GaAlNP [Pmm2], (001)-plane biaxial strain: +2% | DFT (PBEsol) | strain energy 6.084 meV/atom | average of the two in-plane principal stresses (tension taken as positive) 3.251 GPa